Calculations on Rh substituted at the Cu position in non-crystalline Cu50Zr50 (averaged over sites) with r²SCAN (remark: not checked against measurements; a learned potential made the glass; sites were chosen for an easy hop of the host's atom) yield an E_bind to an adjacent Cu vacancy (> 0 for attraction) of 0.15 eV.